formula  symmetry  method  result
BaPd$_2$P$_2$  P4/mmm  HSE06  calculated electronic band gap 0.00 eV
C16H10AuN6NaS6  P21/c, #14  r2SCAN+rVV10  formation energy per atom 0.02 eV per atom
Ba5Sc6O14  Cmc21  r2SCAN + spin-orbit coupling  VB spin splitting 15 meV; spin-splitting energy ΔE (CB) 0.00 meV
K$_2$CuSi$_4$O$_{10}$  P2$_1$/m  r2SCAN  magnetic moment per atom 0.00 μB/atom